Within r2SCAN+rVV10, RbSmHgTe3 (Cmcm, No. 63) is found to have a DOS effective mass md* of the conduction band of 0.27 mₑ, a Nc at 300 K of 3.5e+18 cm^-3, a spacing of the two lowest CBs of 0.54 eV, a hole effective mass mh* of 0.42 mₑ, a mdh* of 0.64 mₑ and a valence band effective density of states Nv at 300 K of 1.3e+19 cm^-3. Within r2SCAN+U, CaNiCrO(PO4)2 (Pnma, No. 62) is found to have a DOS effective mass md* of the conduction band of 9.0 mₑ, a Nc at 300 K of 6.8e+20 cm^-3, a CB1–CB2 separation within the CBM spin channel of 0.00 eV, an energy offset to the CBM of the other spin channel of 1.76 eV, a hole effective mass mh* of 4.3 mₑ and a mdh* of 3.4 mₑ.